When YCu$_{4}$Al$_{8}$ [I4/mmm] is calculated with r²SCAN, the ρ$_{calc}$ is 4.77 g/cm3, the decomposition energy ΔE$_{d}$ (compound minus competing phases) is -6 meV/atom, the E$_{coh}$ per atom is 4.07 eV/atom and the Fermi-level density of states is 0.25 per eV per atom. When ThCu$_{2}$GeSi [I4mm] is calculated with r²SCAN, the ρ$_{calc}$ is 8.97 g/cm3, the decomposition energy ΔE$_{d}$ (compound minus competing phases) is 0 meV/atom, the E$_{coh}$ per atom is 5.01 eV/atom and the Fermi-level density of states is 0.28 per eV per atom. We ran r²SCAN on Rh$_{4}$As$_{3}$Te$_{2}$ [R3m] and found that its ρ$_{calc}$ is 8.35 g/cm3, its decomposition energy ΔE$_{d}$ (compound minus competing phases) is 123 meV/atom, its E$_{coh}$ per atom is 4.31 eV/atom and its Fermi-level density of states is 0.47 per eV per atom. We ran r²SCAN on Zr$_{3}$Cu$_{5}$Al$_{3}$ [P3m1] and found that its ρ$_{calc}$ is 6.42 g/cm3, its E$_{coh}$ per atom is 4.67 eV/atom and its Fermi-level density of states is 0.279 per eV per atom. We ran r2SCAN+rVV10 on Th$_{3}$BS [P3m1] and found that its ρ$_{calc}$ is 9.61 g/cm3, its decomposition energy ΔE$_{d}$ (compound minus competing phases) is 192 meV/atom, its E$_{coh}$ per atom is 6.54 eV/atom and its Fermi-level density of states is 0.68 per eV per atom. We ran r²SCAN on LaCuBiSb [P4/nmm] and found that its ρ$_{calc}$ is 8.52 g/cm3, its decomposition energy ΔE$_{d}$ (compound minus competing phases) is 84 meV/atom, its E$_{coh}$ per atom is 3.84 eV/atom and its Fermi-level density of states is 0.37 per eV per atom. We ran r²SCAN on Hf$_{2}$Nb$_{2}$C$_{3}$ [P4/mmm] and found that its ρ$_{calc}$ is 10.28 g/cm3, its decomposition energy ΔE$_{d}$ (compound minus competing phases) is 197 meV/atom, its E$_{coh}$ per atom is 7.60 eV/atom and its Fermi-level density of states is 0.70 per eV per atom. We ran r2SCAN+rVV10 on Cs$_{2}$SnO$_{2}$ [P2$_{1}$/c] and found that its ρ$_{calc}$ is 5.04 g/cm3, its decomposition energy ΔE$_{d}$ (compound minus competing phases) is 21 meV/atom and its E$_{coh}$ per atom is 3.70 eV/atom. When WTeSe [P$\bar{3}$m1] is calculated with vdW-DF-cx, the ρ$_{calc}$ is 9.64 g/cm3 and the decomposition energy ΔE$_{d}$ (compound minus competing phases) is 41 meV/atom. We ran r²SCAN on ZrGeSi [Cmcm] (NM calculation) and found that its ρ$_{calc}$ is 6.06 g/cm3, its E$_{coh}$ per atom is 5.37 eV/atom and its Fermi-level density of states is 0.215 per eV per atom. When NaBi$_{3}$O$_{4}$Br$_{2}$ [Amm2] is calculated with r²SCAN, the ρ$_{calc}$ is 7.38 g/cm3, the decomposition energy ΔE$_{d}$ (compound minus competing phases) is -28 meV/atom and the E$_{coh}$ per atom is 3.62 eV/atom. When TiCuAl$_{4}$ [P4/nmm] is calculated with r²SCAN, the ρ$_{calc}$ is 4.13 g/cm3, the E$_{coh}$ per atom is 4.19 eV/atom and the Fermi-level density of states is 0.205 per eV per atom.